Formula  Space group  Functional  Bulk modulus [GPa]
trigonal PbMg2F6  P-31m, #162  r2SCAN+rVV10  76